Computed values

According to GGA-PBEsol, Ba<sub>2</sub>SbAs<sub>3</sub>P<sub>2</sub> in P1 has an energy of mixing from BaAs2P and BaSb2P in the C2/m structure of 9.856 meV/atom.